compound, space group, system, functional, remark, result
hydroxylated monoclinic HfO₂ (-111) facet with 2.3 terminal OH and 2.3 μ-OH groups per nm², -, "Hf atom (in C8H21HfN2O; bonded to 2 N and O, and to 2 O of the surface) of the adsorbed product of the step O-Hf(NEt2)3* + H2O → O-Hf(NEt2)2(OH)* + HNEt2 (earlier: Hf(NEt2)4 binds at O-H and loses NEt2 as HNEt2), adsorbed at an areal density of 0.76/nm²", r²SCAN+rVV10, the product may have lower forms, min. Hf-N bond distance 2.05 Å; longest Hf-N bond distance 2.19 Å; interatomic distance between bonded Hf and O atoms 2.06 Å; d_min(Hf_ads–O_surf) 1.92 Å; d_max(Hf–O) to the surface 2.20 Å; vertical distance above the highest heavy atom of the adsorbate-free surface 0.8 Å
gaseous SeF4, -, name: selenium tetrafluoride, ωB97X-D3(BJ), -, Hirshfeld charge of the selenium atom 0.69 e; lowest F Hirshfeld atomic charge -0.23 e; most positive fluorine Hirshfeld atomic charge -0.12 e
bare Cu(111), -, "reaction [C2F3O2]* + Ru(tmm)(CO)3 → [C2F3O2]Ru(tmm)(CO)2* + CO (Ru(tmm)(CO)3 = tricarbonyl(trimethylenemethane)ruthenium) at a full inhibitor layer of CF3COOH (bound by CF3COOH → C2O2F3* + ½ H2; 6.1 per nm²), less one molecule per cell,, 1.48 nm² cell, gas at 10 Pa", transition-state theory on r²SCAN+rVV10, not checked against measurements; no saddle was found; the products lie above the transition state; with estimated vibrations, log10 of the reaction probability per impingement at T = 250 °C -19.2
amorphous TiO₂ surface bearing 4.1 OH groups per nm², -, "reaction O-H* + Ru(EtCp)(dmpd) → O-Ru(EtCp)* + Hdmpd (Ru(EtCp)(dmpd) = (2,4-dimethylpentadienyl)(ethylcyclopentadienyl)ruthenium), 10 Pa gas pressure, 1.46 nm² cell", transition-state theory on optB88-vdW//r²SCAN+rVV10, not checked against measurements; one patch of a glass that a learned potential made, Arrhenius-form activation energy for release of the gaseous product from the surface at 250 °C 1.78 eV; base-10 logarithm of the product desorption rate constant in s⁻¹ at 250 °C 3.1
As-doped 3C-SiC (F-43m) with 6.25% of the Si sites substituted (3.0×10²¹ cm⁻³), -, "neutral dopants in a periodic supercell, undoped r2SCAN lattice parameters, without SOC", TASK on r²SCAN geometries, not checked against measurements, "Fermi level relative to the conduction band minimum in the rigid-band model of the undoped host with the same number of electrons 1.031 eV; electronic density of states at EF from the undoped band structure, rigidly filled with the same number of conduction electrons 5.2e+21 per eV per cm³"
α-cristobalite SiO2(101) with 4.9 single silanols per nm², -, "reaction O-Ru(C5H5)* + HCOOH → O-Ru(O2CH)* + CpH (co-reactant's ligand exchange; following O-H* + RuCp2 → O-Ru(C5H5)* + CpH; the grafted Ru is bonded to one O and one OH of the surface), 1.63 nm² cell", r²SCAN+rVV10, not checked against measurements; other bonds change too, reaction energy from separated reactants to separated products 1.62 eV
bare Mo(110), -, "C atom (bonded to H, C and S, and to Mo of the surface) of intact adsorbed thiophene, coverage 0.89 per nm²", r²SCAN ΔSCF on r²SCAN+rVV10 geometries, "not checked against measurements; at best metastable, as a reacted form is lower", "core-level C 1s binding-energy shift (relative to C bonded to H, C and S in gaseous thiophene, after adding the adsorbate-free surface's work function) -1.94 eV; initial-state part of the C 1s shift (relative to C bonded to H, C and S in gaseous thiophene, after adding the adsorbate-free surface's work function) 1.02 eV; final-state (screening) part of the C 1s shift (relative to C bonded to H, C and S in gaseous thiophene, after adding the adsorbate-free surface's work function) -2.96 eV"
wurtzite gallium nitride, -, "platinum at the gallium position (Pt_Ga), spin-polarized, total moment 1 μB at charge state +2 and 2 μB at charge state +1", HSE, -, (+/2+) level relative to the valence band maximum 0.42 eV; (+/2+) level's depth below the conduction band minimum 2.80 eV
tetragonal-phase ZrO₂ with space group P42/nmc, -, "epitaxially strained to the (011) plane of the polar phase at +3% biaxial strain, in its own lowest-energy orientation", r²SCAN+rVV10, "the tetragonal cell is distorted, and is tetragonal only on average", mean Bader charge on Zr atoms 2.69 e; mean Bader charge on O atoms -1.34 e
clean Ru(0001) surface, -, "surface Ru atom (bonded to 9 Ru, and to Si of the adsorbate; level with the adsorbate-free surface's top heavy atom; one of 2 alike) beside reacted SiI4 (split into Si (on Ru) and 4 × I (on Ru)), adsorbed at an areal density of 0.99/nm²", r²SCAN ΔSCF on r²SCAN+rVV10 geometries, "its lab check passed, but had no case like this; other products may be lower", "binding energy of the Ru 3d5/2 photoemission line (zero at the Fermi level, calibrated using one measured line) 279.53 eV; Ru 3d5/2 CLS relative to the substrate component -0.47 eV; ΔBE_initial(Ru 3d5/2) vs. substrate peak -0.45 eV; final-state contribution to the Ru 3d5/2 core-level shift relative to the substrate peak -0.02 eV"
Si(001)-(2×1)-Cl surface, -, "reaction SiH2(g) + Cl* → SiH2Cl* (insertion in a surface bond) at a surface Ge atom next to Si, 2.36 nm² slab cell", transition-state theory on ωB97M-V//r²SCAN+rVV10, not checked against measurements; a higher saddle may lie on the way; a lower path may exist; a structure isn't fully relaxed, "log₁₀ of the rate of crossing the barrier from the gas, per free site, in s⁻¹, at p = 1 Torr and T = 600 °C 4.2; log₁₀ of the rate of crossing the barrier from the gas, per free site, in s⁻¹, at p = 1 Torr and T = 800 °C 3.8; log₁₀ of the rate of crossing the barrier from the gas, per free site, in s⁻¹, at p = 1 Torr and T = 1000 °C 3.5"
a-InGaZnO₄ at a low density of 5.24 g/cm³, -, "O atom (of a hydroxyl; neighbours Ga at 1.89 Å (which has 4 O), Zn at 2.02 Å (4 O); H at 0.973 Å; 0.97 Å from the defect) at interstitial H (charge +1; as a hydroxyl; nearest metals Ga at 2.4 Å, Zn at 2.5 Å, Ga at 2.7 Å, Ga at 3.4 Å and Zn at 3.5 Å)", HSE06 ΔSCF on r²SCAN geometries, "a learned potential made the glass; without the cell's charged background, about 0.2 eV higher per unit of positive charge", O 1s core-level binding energy shift relative to the O average in the defect-free film 1.37 eV
AlH₂Cl(ads) → AlH₂(ads) + Cl(ads) on IrAl(110) with mixed Al/Ir termination, -, -, harmonic transition-state theory on RPBE//rev-vdW-DF2, a bond is so stretched that an adsorbate may be little more than its pieces, "log10 kf(200 °C) in s⁻¹ 0.9; log10 kf(300 °C) in s⁻¹ 2.9; log10 kf(400 °C) in s⁻¹ 4.3; 300 °C reverse rate constant per site at unit coverages, log10(k/s⁻¹) 11.9"
SiO₂ on (001)-oriented Si, -, "Si dangling bond (backed by three Si, a model of the Pb1 centre) with added Br near the interface, at a depth of 0.7 Å in the Si from interface 2", r²SCAN, "one site in one model; the site was built around H, so may be tight; a lower structure may be missing; not checked against measurements", "ΔE_rxn for passivation (ref. molecular Br₂, EF at Si midgap, neg. = exothermic) -1.83 eV; ΔE_pass (from HBr, 1/2 H₂ released, EF at Si midgap, negative if exothermic) -1.30 eV"
amorphous In-Ga-Zn oxide (In:Ga:Zn = 1:2:1), -, "In atom (bonded to 4 O at 1.98 to 2.14 Å), defect-free, quenched sample 2", r²SCAN, "such values missed their lab check, which had only other elements; a learned potential made the glass", C_Q(¹¹⁵In) -345 MHz; ηQ 0.50
elementary step CH₂CH* → CH₂* + CH* on NiAl(110) with mixed Al/Ni termination, -, -, rev-vdW-DF2, -, "C–C distance at the transition state (breaking bond) 2.04 Å; absolute value of the transition-state imaginary frequency, frozen slab 391 cm⁻¹; net charge on the adsorbate at the saddle point (Bader partitioning) -1.74 e; zero-point vibrational energy correction to the forward reaction barrier -0.09 eV"
dissociative ionization of gaseous MoCl₂Br₃ into MoCl₂Br₂ + Br⁺ + 2 e⁻ by electron impact, -, -, B2GP-PLYP-D3(BJ)//ωB97X-D3(BJ), not checked against measurements, thermochemical threshold at 0 K 13.18 eV
gas-phase reaction Al(CH3CH(CH2)CH3)2Cp → Al(CH3CH(CH2)CH3)(CH3)Cp + CH3CHCH2, -, -, transition-state theory on PBE0-D3(BJ) with Lindemann falloff, "the same calculation in ωB97M-V missed its lab check on main-group rates; a bond opens before this saddle, over an unknown barrier", "log10 of the upper-bound rate coefficient in s⁻¹ (300 °C, 100 Pa N₂ buffer gas) -3.4"
cubic gallium phosphide (GaP), F-43m, "As substituting for Ga at the (110) antiphase boundary, slid along the fault plane from the ideal geometry, net charge 0, vs. the equivalent bulk site", r²SCAN (VASP), not checked against measurements; the reference site may not be converged, "E_site at d = 0.9 Å from the fault center (neighbors: 3 P, 1 Ga) -0.568 eV; site energy at 2.9 Å from the fault center with 4 P neighbors -0.285 eV; site energy at 4.9 Å from the fault center with 4 P neighbors -0.014 eV; site energy at 6.8 Å from the fault center with 4 P neighbors -0.104 eV"
beta-silicon carbide, -, "iridium at the carbon position (Ir_C), q = +1, n_def = 1 × 10²⁰ cm⁻³, no scattering by free carriers", HSE06 (partly with r²SCAN force constants) + T-matrix and Boltzmann transport, "the same calculation in r2SCAN missed its lab check on dopants that give free carriers; from a small supercell, whose images affect the defect strongly", mean phonon-defect scattering rate τ⁻¹ at 2 THz from the mass perturbation VM alone 4.5 ns⁻¹; mean phonon-defect scattering rate τ⁻¹ at 3 THz from the mass perturbation VM alone 61 ns⁻¹; mean phonon-defect scattering rate τ⁻¹ at 4 THz from the mass perturbation VM alone 810 ns⁻¹; mean phonon-defect scattering rate τ⁻¹ at 6 THz from the mass perturbation VM alone 130 ns⁻¹; mean phonon-defect scattering rate τ⁻¹ at 8 THz from the mass perturbation VM alone 66 ns⁻¹; mean phonon-defect scattering rate τ⁻¹ at 12 THz from the mass perturbation VM alone 78 ns⁻¹
monoclinic As2Se3, P21/c, "Zr on As's site, on the 4e site with 3 Se neighbours at a mean 2.42 Å", HSE, this charge state isn't settled, Zr–Se nearest-neighbour bond length for charge -2 2.63 Å; Zr dopant offset from the lattice site at q = -2 0.71 Å
perovskite SrTiO3 with 3 Ba for Sr in 4 formula units, -, "lowest arrangement found, (001) film at +1% biaxial strain, space group Pmm2", HSE06 on r²SCAN+rVV10 geometries, not checked against measurements; for one orientation of the dopants, calculated energy band gap 3.67 eV
gas-phase ion-pair formation e⁻ + Hf(NMe2)2(NEtMe) → Hf(NMe2)2⁻ + NEtMe⁺ (rearranged) + e⁻, -, -, ωB97M-V//ωB97X-D3(BJ), not checked against measurements, thermochemical threshold at 0 K 8.89 eV
cobalt adatom on silver (111), -, -, r²SCAN+rVV10, this method missed its lab check on barriers, lowest hopping diffusion barrier 0.056 eV
amorphous Ga-Zn oxide (Ga:Zn = 2:1), -, "Ga atom (neighbours O at 1.83, 1.84, 1.84 and 1.88 Å; nearest metal Ga at 3.17 Å), defect-free, quenched sample 2", r²SCAN ΔSCF, not checked against measurements; a learned potential made the glass, Ga 2p core-level binding energy shift relative to the Ga average in the defect-free film 0.27 eV
second transition state in the aqueous cleavage of the Si-O bond of SiF3-OSi(OH)3 (a cluster model of SiO2) by HF with H3PO4, -, "3 further explicit waters, etchant at 1 mol/L, its parts already together, associative path; at this point: Si-O forms", B3LYP-D4/C-PCM, -, Si–O distance to the leaving group 1.692 Å; magnitude of the imaginary wavenumber 56 cm⁻¹; incipient Si–O bond length 2.865 Å; bond angle between the attacking and departing groups 76 °
β-gallium oxide, -, "aluminum–silicon complex (Al_Ga–Si_Ga), charge +1, on the Ga site with 6 O at 1.94 to 2.07 Å and the Ga site with 4 O at 1.84 to 1.87 Å, atom: O with 1 Si at 1.66 Å and 1 Al at 2.00 Å, 1.7 Å from the defect", r²SCAN ΔSCF, such values missed their lab check, oxygen 1s core-electron binding energy minus its value at the same site in the defect-free lattice 0.77 eV; O 1s XPS chemical shift vs. the mean of all oxygen sites in the defect-free crystal 0.87 eV; initial-state O 1s binding-energy shift with respect to the corresponding site in the pristine crystal 0.32 eV; screening contribution to the O 1s binding-energy shift with respect to the corresponding site in the pristine crystal 0.45 eV
the gas-phase dissociative ionization e⁻ + c-C5F8 → C5F7 (SMILES F[C]1C(F)=C(F)C(F)(F)C1(F)F) + F⁺ + 2 e⁻, -, parent molecule: octafluorocyclopentene, B2GP-PLYP-D3(BJ)//ωB97X-D3(BJ), this method's mean absolute error is over its lab check's limit, thermochemical threshold at 0 K 21.85 eV
gaseous CrOCl2⁺, -, "doublet, cation of: dichlorooxochromium", ωB97X-D3(BJ), -, "harm. freq. (mode 1/6, ascending) 114 cm⁻¹; harm. freq. (mode 2/6, ascending) 190 cm⁻¹; harm. freq. (mode 3/6, ascending) 278 cm⁻¹; harm. freq. (mode 4/6, ascending) 503 cm⁻¹; harm. freq. (mode 5/6, ascending) 596 cm⁻¹; harm. freq. (mode 6/6, ascending) 1206 cm⁻¹"
monoclinic (P21/c) Hf0.5Zr0.5O2 with Ge on 3.12% of the cation sites and Ti on 3.12% of the cation sites, -, "stress-free, one quasi-random Hf15Zr15GeTiO64 cell", r²SCAN, not checked against measurements, direction-averaged optical permittivity 4.74
the second transition state in the aqueous cleavage of the Al-O bond of Al(OH)F(H2O)-OAl(OH)2(H2O) (a cluster model of Al2O3) by HCl, -, "3 further explicit waters, etchant at 1 mol/L, its parts already together, a path on which the metal first binds the new group; at this point: Al-O breaks", ωB97M-V/SMD//B3LYP-D4, -, WBI(Al–O_leaving) 0.06; intrinsic atomic orbital (IAO) charge on the Al center 1.40 e; IAO charge on the leaving O -0.97 e
gas-phase reaction SiCl3(CH2CH2CH3) + Si(O)(OSiH3)3 → SiCl3(CHCH2CH3) + Si(OH)(OSiH3)3, -, "second reactant: a molecular model of a non-bridging oxygen, which is an Si-O radical; surface modeled: silica", PW6B95-D3(BJ)//ωB97X-D3(BJ), not checked against measurements, enthalpy of reaction at 298 K -96.0 kJ/mol